{"compound": "TiV", "space_group": "P4/nmm", "system": "(001) surface plane, film 12.9 angstroms in thickness", "method": "DFT (PBEsol)", "E_vac − E_F [eV]": 3.55}
{"compound": "LaNi4Ge2", "space_group": "I4/mcm", "system": "(101) surface plane, film 13.1 angstroms in thickness", "method": "optPBE-vdW", "E_vac − E_F [eV]": 3.79}
{"compound": "CoCu5Sn6", "space_group": "R-3", "system": "(11-20) surface plane, film 7.0 angstroms in thickness", "method": "hybrid DFT (HSE06)", "E_vac − E_F [eV]": 4.19}
{"compound": "YNiGe2", "space_group": "Cmcm", "system": "(100) surface plane, film 4.0 angstroms in thickness", "method": "DFT (LDA)", "E_vac − E_F [eV]": 4.13}
{"compound": "CaZn3Ga", "space_group": "I4mm", "system": "(100) surface plane, film 8.3 angstroms in thickness", "method": "DFT (PBEsol)", "E_vac − E_F [eV]": 3.52}
{"compound": "Au4Sn2Bi3", "space_group": "C2/m", "system": "(001) surface plane, film 8.1 angstroms in thickness", "method": "MS-B86bl", "E_vac − E_F [eV]": 4.11}
{"compound": "SrPdSi3", "space_group": "I4mm", "system": "(100) surface plane, film 10.7 angstroms in thickness", "method": "HSEsol", "E_vac − E_F [eV]": 3.80}
{"compound": "Bi4Sb2SeTe8", "system": "Cd substituting for Sb in a sheet, 1 in 4", "method": "DFT (r2SCAN)", "remark": "doubtful", "E_vac − E_F [eV]": 5.39}
{"compound": "FeCo4Al5", "space_group": "P4/mmm", "system": "(110) surface plane, film 4.0 angstroms in thickness", "method": "DFT (r2SCAN)", "remark": "doubtful", "E_vac − E_F [eV]": 4.36}
{"compound": "AlSnS2", "space_group": "R-3m", "system": "(11-20) surface plane, film 3.5 angstroms in thickness", "method": "BLYP", "E_vac − E_F [eV]": 4.70}
{"compound": "ScZrZn2", "space_group": "P4/mmm", "system": "(110) surface plane, film 11.5 angstroms in thickness", "method": "r²SCAN+SOC", "E_vac − E_F [eV]": 3.93}
{"compound": "TiFeP", "space_group": "Pnma", "system": "(001) surface plane, film 13.4 angstroms in thickness", "method": "DFT (PBEsol)", "E_vac − E_F [eV]": 3.83}
{"compound": "MgYAl", "system": "film with its surfaces parallel to the (10-10) planes, about 9 Å thick, with scandium in place of the outermost yttrium", "method": "mBEEF", "E_vac − E_F [eV]": 4.03}
{"compound": "Ni6ZnGa8", "space_group": "R-3", "system": "(10-11) surface plane, film 11.1 angstroms in thickness", "method": "DFT (PBEsol)", "E_vac − E_F [eV]": 4.60}
{"compound": "HfZr2Cu", "space_group": "P4/mmm", "system": "(110) surface plane, film 4.4 angstroms in thickness", "method": "r²SCAN+D3(BJ)-ATM+SOC", "E_vac − E_F [eV]": 3.94}
{"compound": "BaIrO3", "space_group": "P63mc", "system": "(11-20) surface plane, film 11.4 angstroms in thickness", "method": "hybrid DFT (HSE06)", "remark": "doubtful", "E_vac − E_F [eV]": 4.56}